HSE06@PBE gives CaZnO₂ (R3m) a computed lowest direct bandgap of 3.255 eV.
PBEsol predicts that BaGaBO₃H₂ (P6₃/m) has a computed lowest direct bandgap of 3.837 eV.
GW (G0W0@PBE) predicts that GeSi₂ (I4̄m2) (+1% uniaxial strain along [001]) has a computed lowest direct bandgap of 1.164 eV.
PBEsol gives HfZrO₄ (Cmmm) (+2% uniaxial strain along [100]) a computed lowest direct bandgap of 3.502 eV.
HSE06@PBE gives a sheet of Sb2S3 (on the lattice of Sb2Se3) a computed lowest direct bandgap of 1.539 eV.
r2SCAN0 predicts that rock-salt KBr (Fm-3m) has a computed lowest direct bandgap of 6.768 eV. Measurements on it find a band gap of 7.5 eV (rock-salt, approximate).
vdW-DF gives Mg₂CaHgO₄ (R3m) (at 10 GPa) a computed lowest direct bandgap of 1.831 eV.
HSE06@PBE gives GaAlS3 (C2/m) a computed lowest direct bandgap of 2.640 eV.